According to HISS, a-In-W-O (In:W = 5:1) containing an H_i defect (site average, E_F at the conduction-band edge, referenced to ½H2) (remark: a learned potential made the glass; not checked against measurements; single trapped electrons weren't searched, and may be lower in hybrids) has a formation energy (charge +1) of -0.30 eV, a formation energy (charge -1) of -0.08 eV and a formation energy (charge -1, counting only the hydride at -1) of 0.61 eV.

According to r²SCAN, P vacancy point defect near the junction of InP(001) and In0.5Ga0.5As lattice-coherent with it in the plane (8.2 Å into the InP from interface 1, at a site bonded to 4 In, Fermi level at the VBM of In0.5Ga0.5As, against black P) (remark: one site in one model; not checked against measurements) has a formation energy (charge +1) of 2.59 eV, a formation energy (charge 0) of 2.99 eV and a formation energy (charge -1) of 3.25 eV.